Computed values

(11-20) BaMgCu2 surface (space group R-3m), 9.0 Å slab | r²SCAN+SOC | electronic density of states near the Fermi level (within about 0.2 eV) 0.555 states/eV per atom
Ag3Al7 (space group C2/m) | DFT-LDA | electronic density of states near the Fermi level (within about 0.2 eV) 0.321 states/eV per atom
(100) Ru2Co3 surface (space group C2/m), 10.9 Å slab | DFT (PBEsol) (remark: doubtful) | electronic density of states near the Fermi level (within about 0.2 eV) 1.441 states/eV per atom | DOS spin polarization near E_F -7.90 % | largest local spin magnetic moment μ_spin 1.445 μ_B
TiNbMo4Ru2 (space group R-3m), (10-10) surface, 6.4 Å film | HSE12s | electronic density of states near the Fermi level (within about 0.2 eV) 0.688 states/eV per atom
(110) Ta8V surface (space group I4/mmm), 13.8 Å slab | optB88-vdW | electronic density of states near the Fermi level (within about 0.2 eV) 1.301 states/eV per atom
(010) molybdenum diarsenide surface (space group C2/m), 6.6 Å slab | DFT (PBEsol) | electronic density of states near the Fermi level (within about 0.2 eV) 0.677 states/eV per atom
(001) SrZn surface (space group Pnma), 15.5 Å slab | DFT (PBEsol) | electronic density of states near the Fermi level (within about 0.2 eV) 0.897 states/eV per atom
InBi2Se4 (space group R-3m) | r²SCAN+D3(BJ) | electronic density of states near the Fermi level (within about 0.2 eV) 0.635 states/eV per atom